Calculated properties

Q: What does r²SCAN give for GaTa4C2P [P-6m2]?
A: The density ρ is 12.70 g/cc, the average nearest-neighbor distance is 2.311 Å, the a-axis length is 3.223 Å, the lattice parameter c is 12.33 Å and the Ga-site bond length averaged over the 12 nearest neighbours is 3.011 Å.

Task: estimate the PBEsol result for HfTi2C [Cmmm].
Answer: density ρ 7.835 g/cc, average nearest-neighbor distance 2.131 Å, a-axis length 4.572 Å, b-axis length 8.667 Å, lattice parameter c 3.062 Å and C-site bond length averaged over the 6 nearest neighbours 2.148 Å

Q: What does r²SCAN give for AuRb2Cs2Br3 [Cmmm]?
A: The density ρ is 3.990 g/cc, the average nearest-neighbor distance is 3.554 Å, the a-axis length is 10.09 Å, the b-axis length is 14.33 Å, the lattice parameter c is 5.030 Å and the avg. distance from Cs to its 6 NNs is 3.568 Å.

Q: What does r²SCAN give for Cu3CrTe2Se2 [Cmm2]?
A: The density ρ is 5.678 g/cc, the average nearest-neighbor distance is 2.419 Å, the a-axis length is 8.047 Å, the b-axis length is 8.278 Å, the lattice parameter c is 5.758 Å and the avg. distance from Se to its 4 NNs is 2.389 Å.

Task: estimate the r²SCAN result for Al2GaBN4 [R3m].
Answer: density ρ 4.132 g/cc, average nearest-neighbor distance 1.771 Å, a-axis length 3.003 Å, lattice parameter c 29.42 Å and first-shell ⟨d⟩ at the N site 1.837 Å

Q: What does rVV10 give for Ge2S3Te [Pmn21]?
A: The density ρ is 4.176 g/cc, the average nearest-neighbor distance is 2.403 Å, the a-axis length is 3.365 Å, the b-axis length is 7.050 Å, the lattice parameter c is 12.37 Å and the Ge-site bond length averaged over the 6 nearest neighbours is 2.696 Å.

Q: What does r²SCAN give for Al3InN3Sb [Pm]?
A: The density ρ is 4.469 g/cc, the average nearest-neighbor distance is 1.979 Å, the a-axis length is 6.320 Å, the b-axis length is 3.201 Å, the lattice parameter c is 6.603 Å and the angle β between the conventional lattice vectors a and c is 90.34 °.

Q: What does r²SCAN give for SiGe7 [Pmm2]?
A: The density ρ is 4.963 g/cc, the average nearest-neighbor distance is 2.429 Å, the a-axis length is 3.990 Å, the b-axis length is 7.978 Å, the lattice parameter c is 5.640 Å and the Si-site bond length averaged over the 4 nearest neighbours is 2.412 Å.

Task: estimate the PBEsol result for PtRuLa2Si6 [Amm2].
Answer: density ρ 6.915 g/cc, average nearest-neighbor distance 2.516 Å, a-axis length 6.016 Å, b-axis length 6.025 Å, lattice parameter c 9.837 Å and avg. distance from Pt to its 5 NNs 2.426 Å

Q: What does r²SCAN give for BiScSr2O6 [I4/m]?
A: The density ρ is 6.316 g/cc, the average nearest-neighbor distance is 2.188 Å, the a-axis length is 5.756 Å, the lattice parameter c is 8.334 Å and the Bi-site bond length averaged over the 6 nearest neighbours is 2.085 Å.

Q: What does r²SCAN give for Zr5Al [Cmmm]?
A: The density ρ is 6.121 g/cc, the average nearest-neighbor distance is 3.100 Å, the a-axis length is 4.421 Å, the b-axis length is 13.45 Å, the lattice parameter c is 4.408 Å and the Al-site bond length averaged over the 12 nearest neighbours is 3.109 Å.

Task: estimate the r²SCAN result for NaRb2TlBr6 [R-3].
Answer: density ρ 4.210 g/cc, average nearest-neighbor distance 2.919 Å, a-axis length 8.018 Å, lattice parameter c 18.65 Å and Br-site bond length averaged over the 2 nearest neighbours 2.842 Å

Q: What does PBEsol give for Au2CoSc3 [P4/mmm]?
A: The density ρ is 9.311 g/cc, the average nearest-neighbor distance is 2.805 Å, the a-axis length is 3.208 Å, the lattice parameter c is 10.19 Å and the Au-site bond length averaged over the 14 nearest neighbours is 3.064 Å.

Task: estimate the r²SCAN result for GaCuW2 [Pmmm].
Answer: density ρ 14.35 g/cc, average nearest-neighbor distance 2.635 Å, a-axis length 2.673 Å, b-axis length 4.107 Å, lattice parameter c 5.280 Å and W-site bond length averaged over the 12 nearest neighbours 2.741 Å

Q: What does r²SCAN give for BaZrTe3 [Cmmm]?
A: The density ρ is 5.578 g/cc, the average nearest-neighbor distance is 2.996 Å, the a-axis length is 7.829 Å, the b-axis length is 16.50 Å, the lattice parameter c is 5.635 Å and the Te-site bond length averaged over the 2 nearest neighbours is 2.873 Å.

Task: estimate the r²SCAN result for TiGe [P63/mmc].
Answer: density ρ 5.766 g/cc, average nearest-neighbor distance 2.602 Å, a-axis length 3.857 Å, lattice parameter c 5.387 Å and Ti-site bond length averaged over the 6 nearest neighbours 2.602 Å
Experimentally, TiGe (orthorhombic, Pmm2) has a density of 5.86 g/cm³.

Task: estimate the r²SCAN result for ZnMgCd2S2Se2 [Pm].
Answer: density ρ 4.484 g/cc, average nearest-neighbor distance 2.450 Å, a-axis length 6.704 Å, b-axis length 4.122 Å, lattice parameter c 7.191 Å and angle β between the conventional lattice vectors a and c 90.03 °

Q: What does HSE06 give for SnCeO4 [P4/nmm] (m/n superlattice, m = 2, n = 2)?
A: The density ρ is 7.467 g/cc, the average nearest-neighbor distance is 2.252 Å, the a-axis length is 3.695 Å, the lattice parameter c is 10.52 Å, the avg. distance from Ce to its 8 NNs is 2.307 Å and the avg. distance from Sn to its 8 NNs is 2.229 Å.

Q: What does r²SCAN give for In2SSe2 [Cc] (remark: doubtful: two programs disagree under PBEsol)?
A: The density ρ is 4.773 g/cc.

Task: estimate the r²SCAN result for GaYF6 [Fm-3m] (biaxial ε∥ = -2%, (001) plane).
Answer: density ρ 3.519 g/cc, average nearest-neighbor distance 1.896 Å, minimum first-shell distance around Y 2.124 Å, longest Y–X distance (X = first-shell neighbor) 2.175 Å and strain along the (001) plane normal 0.410 %

Task: estimate the r²SCAN result for CoScH6 [R-3m].
Answer: density ρ 3.548 g/cc, average nearest-neighbor distance 1.588 Å, a-axis length 4.077 Å, lattice parameter c 10.72 Å and Sc-site bond length averaged over the 12 nearest neighbours 2.245 Å

Task: estimate the r²SCAN result for Sc3ZnAlIn [I4/mmm].
Answer: density ρ 4.729 g/cc, average nearest-neighbor distance 2.942 Å, a-axis length 4.751 Å, lattice parameter c 21.29 Å, avg. distance from Al to its 14 NNs 3.194 Å and avg. distance from In to its 14 NNs 3.194 Å

Task: estimate the PBEsol result for CuAuIn [Imma].
Answer: density ρ 11.10 g/cc, average nearest-neighbor distance 2.650 Å, a-axis length 5.556 Å, b-axis length 6.766 Å, lattice parameter c 5.977 Å and Cu-site bond length averaged over the 10 nearest neighbours 2.676 Å

Task: estimate the r²SCAN result for Al3CuN2S2 [P-4m2].
Answer: density ρ 3.529 g/cc, average nearest-neighbor distance 2.053 Å, a-axis length 3.374 Å, lattice parameter c 9.780 Å and Al-site bond length averaged over the 4 nearest neighbours 2.038 Å